DFT results

LaAg4Ga2 (Cmmm, no. 65) by r2SCAN → D_calc 8.40 g/cm³, formation energy with respect to competing phases 36 meV atom⁻¹, crystal binding energy relative to isolated atoms 3.33 eV/atom, density of states at the Fermi level 0.45 per eV per atom
HfCoGe2 (P4/nmm, no. 129) by r2SCAN → D_calc 10.07 g/cm³, formation energy with respect to competing phases 38 meV atom⁻¹, crystal binding energy relative to isolated atoms 5.15 eV/atom, density of states at the Fermi level 0.40 per eV per atom
GeMoO2 (R-3m) by r2SCAN+rVV10 → D_calc 7.17 g/cm³, formation energy with respect to competing phases 280 meV atom⁻¹, crystal binding energy relative to isolated atoms 5.28 eV/atom, density of states at the Fermi level 0.31 per eV per atom
BaGe7N10 (Pc, no. 7) by r2SCAN → D_calc 5.21 g/cm³, formation energy with respect to competing phases 29 meV atom⁻¹, crystal binding energy relative to isolated atoms 4.57 eV/atom
Sc3AsS (Pnma) by PBEsol → D_calc 4.35 g/cm³, formation energy with respect to competing phases 6 meV atom⁻¹, density of states at the Fermi level 0.92 per eV per atom
Cu3SbS4 (P-43m, no. 215) by r2SCAN → D_calc 4.72 g/cm³, formation energy with respect to competing phases 18 meV atom⁻¹, crystal binding energy relative to isolated atoms 3.56 eV/atom, density of states at the Fermi level 0.21 per eV per atom; vs observed: Cu3SbS4 (famatinite, I-42m): density = 4.687 g/cm³ (299 K, X-ray density)
RbAlTi3O8 (Cm, no. 8) by r2SCAN → D_calc 4.28 g/cm³, formation energy with respect to competing phases 21 meV atom⁻¹, crystal binding energy relative to isolated atoms 6.35 eV/atom
Sc4TaRu5 (P4/mmm, no. 123) by r2SCAN+rVV10 → D_calc 8.98 g/cm³, formation energy with respect to competing phases 19 meV atom⁻¹, crystal binding energy relative to isolated atoms 6.48 eV/atom, density of states at the Fermi level 0.49 per eV per atom
BaMg2O3 (Cmc21, no. 36) by r2SCAN → D_calc 4.29 g/cm³, crystal binding energy relative to isolated atoms 5.14 eV/atom
wurtzite GaN by r2SCAN+rVV10 → D_calc 6.15 g/cm³, formation energy with respect to competing phases -690 meV atom⁻¹, crystal binding energy relative to isolated atoms 4.63 eV/atom; vs observed: density = 6.15 g/cm³ (298 K), cohesive energy = 206 kcal/mol (four-coordinate structure)
AgZnGaSe3 (C2221, no. 20) by r2SCAN → D_calc 5.51 g/cm³, formation energy with respect to competing phases 13 meV atom⁻¹, crystal binding energy relative to isolated atoms 3.09 eV/atom
YMoO3 (Pnma, no. 62) by r2SCAN+U → D_calc 6.25 g/cm³, formation energy with respect to competing phases -22 meV atom⁻¹
Tb5Cu2Bi (I4/mcm, no. 140) by r2SCAN → D_calc 9.12 g/cm³, formation energy with respect to competing phases 7 meV atom⁻¹, density of states at the Fermi level 0.86 per eV per atom
Cs4TlBi3 (P21/c, no. 14) by r2SCAN+rVV10 → D_calc 6.35 g/cm³, formation energy with respect to competing phases 16 meV atom⁻¹, crystal binding energy relative to isolated atoms 2.12 eV/atom, density of states at the Fermi level 0.15 per eV per atom
Au3Bi5Sb (P31m, no. 157) by r2SCAN → D_calc 11.53 g/cm³, formation energy with respect to competing phases 21 meV atom⁻¹, crystal binding energy relative to isolated atoms 2.69 eV/atom, density of states at the Fermi level 0.47 per eV per atom
Pb11ZnSn4Te16 (Cm, no. 8) by HSEsol → D_calc 7.67 g/cm³, formation energy with respect to competing phases 28 meV atom⁻¹
Sr2AuBi (Fm-3m, no. 225) by r2SCAN → D_calc 7.63 g/cm³, formation energy with respect to competing phases 37 meV atom⁻¹, crystal binding energy relative to isolated atoms 3.30 eV/atom
LaFe2Ge2 (I4/mmm) by r2SCAN → D_calc 7.18 g/cm³, formation energy with respect to competing phases 43 meV atom⁻¹, crystal binding energy relative to isolated atoms 4.64 eV/atom, density of states at the Fermi level 0.55 per eV per atom
W2AlSi3 (P4mm, no. 99) by r2SCAN → D_calc 9.61 g/cm³, formation energy with respect to competing phases 11 meV atom⁻¹, crystal binding energy relative to isolated atoms 5.86 eV/atom, density of states at the Fermi level 0.32 per eV per atom
Ba3Fe2O6 (I4/mmm) by r2SCAN+rVV10 → D_calc 6.10 g/cm³, formation energy with respect to competing phases -18 meV atom⁻¹, crystal binding energy relative to isolated atoms 5.55 eV/atom
SrBi2Te4 (R-3m, no. 166) by r2SCAN+rVV10 → D_calc 6.74 g/cm³, formation energy with respect to competing phases 39 meV atom⁻¹, crystal binding energy relative to isolated atoms 3.17 eV/atom
Sc4TiN5 (Immm, no. 71) by r2SCAN → D_calc 4.53 g/cm³, formation energy with respect to competing phases 8 meV atom⁻¹, crystal binding energy relative to isolated atoms 6.60 eV/atom, density of states at the Fermi level 0.18 per eV per atom
La16Cu15ZnSb32 (I-42m, no. 121) by r2SCAN → D_calc 7.35 g/cm³, formation energy with respect to competing phases -1 meV atom⁻¹, crystal binding energy relative to isolated atoms 4.03 eV/atom, density of states at the Fermi level 0.29 per eV per atom
MgP4 (P21/c) by r2SCAN+rVV10 → D_calc 2.52 g/cm³, formation energy with respect to competing phases -111 meV atom⁻¹, crystal binding energy relative to isolated atoms 3.60 eV/atom; vs observed: density = 2.56 g/cm³ (CdP4 type, powder, directly measured density)
PbZrO3 (Amm2, no. 38) by r2SCAN → D_calc 7.84 g/cm³, formation energy with respect to competing phases 41 meV atom⁻¹, crystal binding energy relative to isolated atoms 6.11 eV/atom; vs observed: PbZrO3 (Pbam): density = 8.3 g/cm³
Ca7CuZn24O32 (P1, no. 1) by B3LYP → D_calc 4.71 g/cm³, formation energy with respect to competing phases 74 meV atom⁻¹
NdFeO3 perovskite by r2SCAN → D_calc 6.95 g/cm³, formation energy with respect to competing phases -25 meV atom⁻¹; vs observed: density = 7.01 g/cm³ (orthorhombic)
Y3NiAl3Ge2 (P-62m) by r2SCAN → D_calc 5.29 g/cm³, formation energy with respect to competing phases -13 meV atom⁻¹, crystal binding energy relative to isolated atoms 4.76 eV/atom, density of states at the Fermi level 0.46 per eV per atom
Sr2F5 (R-3m, no. 166) by r2SCAN+rVV10 → D_calc 4.33 g/cm³, formation energy with respect to competing phases 68 meV atom⁻¹, crystal binding energy relative to isolated atoms 4.81 eV/atom
α-NaMnO2 by r2SCAN+U → D_calc 4.23 g/cm³, formation energy with respect to competing phases -62 meV atom⁻¹; vs observed: NaMnO2 (β, Pmmn): density = 4.2 g/cm³
SrCaMgP2 (Cmc21, no. 36) by r2SCAN → D_calc 2.82 g/cm³, formation energy with respect to competing phases 55 meV atom⁻¹, crystal binding energy relative to isolated atoms 3.69 eV/atom
MnFeB2 (Pmc21, no. 26) by r2SCAN → D_calc 6.61 g/cm³, formation energy with respect to competing phases 18 meV atom⁻¹, crystal binding energy relative to isolated atoms 5.44 eV/atom, density of states at the Fermi level 0.46 per eV per atom